Computed values

With GFN1-xTB (tight binding), we obtain for a neutral Ti interstitial in TiMo3Se8 (space group P-6m2) (36-atom cell) (remark: doubtful: the cells may differ in a second way, such as a distortion that only some of them made, so their differences needn't come from the stated change) an electronic density of states near the Fermi level (within about 0.4 eV) of 0.703 states/eV per atom.
With BEEF-vdW, we obtain for neutral antisite tin on the titanium sublattice (Sn_Ti) in ScTiSnN (space group P-3m1) (periodic cell with 32 atoms) an electronic density of states near the Fermi level (within about 0.4 eV) of 0.477 states/eV per atom.
Calculations on neutral antisite hafnium on the palladium sublattice (Hf_Pd) (site 2 of 4) in Hf2Pd9Bi (space group P4/mmm) (periodic cell with 24 atoms) with DFT-PBEsol yield an electronic density of states near the Fermi level (within about 0.4 eV) of 0.615 states/eV per atom.
With DFT-PBEsol, we obtain for cadmium at the titanium position (Cd_Ti) in titanium disilicide (space group P3_212) (site fraction 1/9) an electronic density of states near the Fermi level (within about 0.4 eV) of 0.381 states/eV per atom.
Calculations on a neutral missing platinum atom (v_Pt) in Nb3Mo3PtAl (space group R3) (periodic cell with 32 atoms) with r2SCAN+SOC yield an electronic density of states near the Fermi level (within about 0.4 eV) of 0.932 states/eV per atom.
Calculations on a neutral Nb vacancy (next to 1 Nb and 7 Ta) in Ta4Nb3 (space group R-3m) (28-atom cell) with OFR2 yield an electronic density of states near the Fermi level (within about 0.4 eV) of 1.272 states/eV per atom.
Calculations on a neutral O interstitial in Y3ZnGa3Ge2 (space group P31m) (27-atom cell) with DFT-r2SCAN yield an electronic density of states near the Fermi level (within about 0.4 eV) of 0.334 states/eV per atom.
With r2SCAN+SOC, we obtain for Ge substituting for Al (site 2 of 3) in Ba7Al10 (space group R-3m) (1 in 20) an electronic density of states near the Fermi level (within about 0.4 eV) of 0.449 states/eV per atom.